crystal; space group; theory; result
Rb4KTl3I8; R-3m; r2SCAN+rVV10; "dNN(K–I) 3.51 angstrom; dNN(Tl–I) 3.51 angstrom; dNN(Rb–I) 3.62 angstrom"
Y2MgIr4Sn3; P-4m2, tetragonal; DFT (r2SCAN); density of electronic states at εF 0.50 per eV per atom
Na2CaMnCl6; R3; r2SCAN+U+rVV10; volume 24.1 Å³/atom
NiPdZn2; Fm-3m, cubic; DFT (r2SCAN); "reflectivity for light of wavelength 450 nm 55 %; reflectivity for light of wavelength 550 nm 56 %; reflectivity for light of wavelength 633 nm 49 %; reflectivity for light of wavelength 650 nm 51 %"
Ru2IrGa3; P4/mmm; DFT (r2SCAN); bulk modulus 235 GPa
laurionite-type Ba(OH)Cl; -; DFT (r2SCAN); "G 13.4 GPa; elastic modulus (E) 36.3 GPa; Poisson ratio 0.35; mass density 4.34 g/cm^3; bulk modulus −V(∂P/∂V) 39.0 GPa; AU 5.9"
KSbO3-type Bi3Ir3O11; -; hybrid DFT (HSE06); calculated electronic band gap 0.00 eV
C20H13I; R-3; r2SCAN+rVV10; "electric field gradient (EFG) Vzz at iodine nuclei 111 ×10²¹ V/m²; ηQ(I) 0.00; abs(CQ) for I 1843 MHz; highest-frequency I NQR line 553 MHz"
Pd4Pt5Zn2; C2/m, monoclinic; DFT (r2SCAN); "PDOS(EF) of palladium 4d orbitals per eV per atom of Pd 1.07; PDOS(EF) of platinum 5d orbitals per eV per atom of Pt 1.38; PDOS(EF) of zinc 3d orbitals per eV per atom of Zn 0.009"
Cr2(PO4)(P2O7); C2/c; r2SCAN+U; magnetic polarization J 0.31 T
RbNaBeBr4; P2_1/m, monoclinic; r2SCAN+rVV10 shifted to the HSE06 gap; "photon energy at which the direct absorption coefficient reaches 1 μm⁻¹ 5.75 eV; calculated absorption edge offset above Eg 0.19 eV; photon energy at which the direct absorption coefficient reaches 10 μm⁻¹ 6.78 eV; α at 589 nm (direct transitions only) 0.00 per μm; η_max of an ideal 0.5 μm thick solar cell (direct transitions only) 0.0 %"
C28H40NiO2P2; P-1, triclinic; r2SCAN+rVV10; "mean Bader basin volume V_Bader of Ni 13.9 Å3; mean Bader basin volume V_Bader of H 7.1 Å3; mean Bader basin volume V_Bader of C 10.7 Å3; mean Bader basin volume V_Bader of P 9.9 Å3; mean Bader basin volume V_Bader of O 16.0 Å3"
Sr2GaMoO6; P2_1/c, monoclinic; r2SCAN+U; calculated electronic band gap 1.00 eV
Ti2V2W3; R-3m; DFT (r2SCAN); "maximum ρλ over the transport axes 10.9 ×10⁻¹⁶ Ω m²; degree of transport spin polarisation 17 %"
CaZrO3; P4/mbm, tetragonal; r2SCAN with spin–orbit coupling; "spin splitting ΔEVB 0.00 meV; spin-splitting coefficient αVB 0.00 eV Å; spin-orbit-induced spin splitting in the conduction band 0.00 meV; spin-splitting strength α in the conduction band 0.00 eV Å"
Sr2LaCu9; R-3m; DFT (r2SCAN); "Re εr at 633 nm wavelength -7.7; optical dielectric constant (imaginary part, 633 nm) 13"
ordered LaIn1.5Al0.5; Fmmm, orthorhombic; DFT (r2SCAN); "elastic tensor component C11 49.3 GPa; elastic tensor component C12 48.6 GPa; elastic tensor component C13 47.1 GPa; elastic tensor component C22 121 GPa; elastic tensor component C23 33.0 GPa; elastic tensor component C33 130 GPa"
Cs3CeU2Te6; C2/m, monoclinic; r2SCAN+rVV10; magnetic polarization J 0.16 T
Li6PoO6; R-3m, rhombohedral; DFT (r2SCAN); "mean Bader basin volume V_Bader of Li 3.0 Å3; mean Bader basin volume V_Bader of Po 12.0 Å3; mean Bader basin volume V_Bader of O 18.3 Å3"
Ba2MgBiSb; Cmc2_1, orthorhombic; r2SCAN+rVV10; "G 17.4 GPa; elastic modulus (E) 44.0 GPa; Poisson ratio 0.26; mass density 5.39 g/cm^3; bulk modulus −V(∂P/∂V) 30.0 GPa; AU 0.87"
HfRh2Au; P4/mmm, tetragonal; DFT (r2SCAN); "PDOS(EF) of hafnium 5d orbitals per eV per atom of Hf 0.17; PDOS(EF) of rhodium 4d orbitals per eV per atom of Rh 0.99; PDOS(EF) of gold 5d orbitals per eV per atom of Au 0.29"
V2Pt9Ag; P4/mmm, tetragonal; DFT (r2SCAN); "dNN(V–Pt) 2.66 angstrom; dNN(Pt–Pt) 2.73 angstrom; dNN(Pt–Ag) 2.76 angstrom"
RbBiMnF6; P312; hybrid DFT (HSE06); calculated electronic band gap 4.72 eV
Tl3Sc2VSe6; C2/m; r2SCAN+rVV10; "magnetic polarization J 0.080 T; spin polarization ratio at the Fermi level 76 %"